{"compound": "the reaction Ru(acac)2(CO)2* → Ru(CH3C(O)CC(CH3)O)(acac)(CO)2* + H* on Al-terminated RuAl(100) precovered with 1.9 CH3CH(CH2)CH3 per nm²", "system": "1.61 nm² cell, acac: acetylacetonate", "method": "r2SCAN+rVV10//rev-vdW-DF2", "remark": "the same calculation in rev-vdW-DF2 missed its lab check on clean surfaces' barriers", "barrier height from the adsorbed reactant to the transition state [eV]": 1.21, "change in transition-state energy from the clean surface, with both energies relative to the gas [eV]": -0.13}
{"compound": "Ru(CH₂CHCHCH₂)(CO)₃(a) → Ru(CO)₃(a) + CH₂CHCHCH₂(a) on the ruthenium (0001) surface", "method": "RPBE//rev-vdW-DF2", "remark": "a ligand is bound by another atom than usual", "barrier height from the adsorbed reactant to the transition state [eV]": 0.30}
{"compound": "reaction Ir(MeCp)(cod)* → Ir(cod)* + (MeCp)* on Ir(211)", "system": "cod: 1,5-cyclooctadiene", "method": "r2SCAN+rVV10//rev-vdW-DF2", "remark": "the same calculation in rev-vdW-DF2 missed its lab check; an adsorbate's ring lies on the surface, and has nearly left its metal", "barrier height from the adsorbed reactant to the transition state [eV]": 0.26}
{"compound": "CC(O)CHCO(ads) → OCCHCO(ads) + C(ads) on Rh(100)", "method": "rev-vdW-DF2", "remark": "this method missed its lab check", "barrier height from the adsorbed reactant to the transition state [eV]": 0.80}